DFT results

RPBE//rev-vdW-DF2 run on dissociation of adsorbed CHNH into CNH* and H* on Al-terminated Ni2Al3(10-11) (remark: not checked against measurements) finished: reaction energy (each species adsorbed separately) = 0.84 eV